When P in P-3m1 is calculated with DFT (LDA), the density of states within about 0.4 eV of the Fermi level is 0.133 states/eV per atom.
We ran LDA (VWN) on ScYAsTe in R3m and found that its density of states within about 0.2 eV of the Fermi level is 0.557 states/eV per atom and its mean Fermi velocity is 3.424 10⁵ m/s.
When KNaTeBr2Cl4 in C2 is calculated with DFT-PBEsol, the volume is 33 Å³/atom.
We ran DFT-r2SCAN on PbZn2O4 in Fd-3m and found that its calculated band gap is 0.0 eV.